Calculated properties

According to r²SCAN, cadmium incorporated on the aluminum sublattice in ordered In₀.₅Al₀.₅P (P4̄m2, no. 115) has a unpaired electrons (charge 0) of 1, a unpaired electrons (charge -1) of 0.0 and a local moment on the Cd atom (charge 0, in its PAW sphere) of 0.02 μB.
At the HISS level, a Si₂Ge≡Si• centre near the interface of SiO₂ on Si₀.₇₅Ge₀.₂₅(110) pseudomorphically strained to Si (0.8 Å into the Si0.75Ge0.25 from interface 2, total charge +1, reaction: Si-H + H in a bond of the channel → bare Si + H2) (remark: one path at one site in one model; an end point may not be fully relaxed; the path dips below its end; the reactants have a lower arrangement; the same calculation in HSE06 missed its lab check) shows a reaction energy (final less initial state) of 0.26 eV.
According to r²SCAN, indium monoarsenide (InAs) (F4̄3m, no. 216) (in shear on (111) along [11-2], other stresses relaxed) has a stiffness of the softest long-wavelength acoustic wave (at 31.5% shear strain) of 4.0 GPa.
At the r²SCAN level, the polar Pca2₁ phase of ZrO₂ with 12.5 cat.% Gd and compensating vacancies on 3.12% of O sites (clamped to the polar phase's (001) plane at +2% biaxial strain, in its own lowest orientation, one quasi-random Zr28Gd4O62 cell) (remark: not checked against measurements; a more distorted form of the stress-free polar phase is lower) shows an energy relative to the polar Pca21 film of -16.5 meV per formula unit.
According to PBEsol on HSE06 geometries, N on As's site next to S on As's site in zinc-blende GaAs (F-43m) (charge 0, spin 1/2, about Cs symmetry, nucleus: Ga with 4 As at 2.45 to 2.47 Å, 7.57 Å from the atom with the most spin) (remark: this charge is never the stable one; probably depends on the cell's size) has a net spin on the atom (in its Voronoi cell) of 0.013 electrons.
According to ωB97M-V/C-PCM//B3LYP-D4, the aqueous cleavage of the Ge-O bond of Ge(OH)3-OSiH3 (a cluster model of SiGe's oxide) by oxalic acid (3 further explicit waters, etchant at 1 mol/L, an alternative to the lowest path found, associative path) (remark: this method missed its lab check) has a Gibbs energy barrier at 25 °C (largest rise from the reactants or any minimum reached first) of 61.0 kJ/mol.
According to PBEsol on HSE06 geometries, the tungsten interstitial in zinc-blende Si₀.₅Ge₀.₅ (an ordered alloy, charge +1, spin 1/2, about C3v symmetry, nucleus: Ge with 4 Si at 2.40 to 2.52 Å and 1 W at 2.79 Å, 2.79 Å from the atom with the most spin, mean of 3 alike) (remark: sensitive to the k-mesh) has a net spin on the atom (in its Voronoi cell) of 0.038 electrons.
According to PBEsol, the band of the antisymmetric C-H stretch of CH3 bonded to O (4 modes per cell) at the reacting site after the step N-H* + Si(nPr)(OMe)3 → N-Si(nPr)(OMe)2* + MeOH on (0001) face of beta-Si₃N₄ carrying 6.0 NH₂ sites and 6.0 NH sites per nm² (1.5 nm² cell) (remark: the product may have lower forms) has a mean length of the stretching bonds of 1.106 Å.
At the r²SCAN level, dipalladium silicide (Pd₂Si) (P6̄2m, no. 189) (Fe2P-type structure, in tension along [0001], other stresses relaxed) (remark: past the first instability in r2SCAN) shows a volume change (at 27.5% tensile strain) of 11.0 %, a volume change (at 30% tensile strain) of 12.4 %, a volume change (at 32.5% tensile strain) of 13.7 %, a volume change (at 35% tensile strain) of 15.2 %, a volume change (at 37.5% tensile strain) of 16.8 % and a volume change (at 40% tensile strain) of 18.3 %.
According to PBEsol on r2SCAN geometries, a recoiling O atom in SiO2 (α-quartz structure, bonded to 2 Si, 180-atom cell at 0 K, kicked about 3° off the line of one of its bonds, towards that neighbour, 3° from pointing at a bonded neighbour, 71° from the c axis, on a line that passes 0.1 Å from the Si atom 1.6 Å ahead, one trajectory after a recoil of 51.4 eV) (remark: not checked against measurements; the pseudopotentials are a few % off in the closest collision) has a potential energy over the perfect crystal's (at the trajectory's highest frame) of 35.16 eV.
According to r2SCAN + transition-state theory, H_i defect in amorphous In-Hf-Zn oxide, cation ratio In:Hf:Zn = 3:1:2 (145-atom sample no. 2) (remark: a learned potential made the glass; not checked against measurements) has a ratio of the proton's diffusivity to the deuteron's (at 100 °C) of 1.6, a ratio of the proton's diffusivity to the deuteron's (at 200 °C) of 1.5, a ratio of the proton's diffusivity to the deuteron's (at 300 °C) of 1.4 and a ratio of the proton's diffusivity to the deuteron's (at 400 °C) of 1.4.
According to harmonic transition-state theory on r2SCAN+rVV10//rev-vdW-DF2, Al(C₂H₅)₃* → Al(C₂H₅)₂* + C₂H₅* on Br-precovered, Al-terminated Al₃Ti(110) (7.1 Br/nm²) (1.4 nm² cell) (remark: the same calculation in rev-vdW-DF2 missed its lab check on clean surfaces' barriers; the surface itself rearranges; the layer has a lower arrangement that the search missed; the search may have missed a lower arrangement of the layer; may include a further rebuilding of the surface; only an estimate, as no saddle converged; may be too fast, as any rise to the separated fragments isn't counted) has a log10 of the forward rate constant in s⁻¹ (200 °C) of -3.8, a log10 of the forward rate constant in s⁻¹ (300 °C) of -1.2 and a log10 of the forward rate constant in s⁻¹ (400 °C) of 0.6.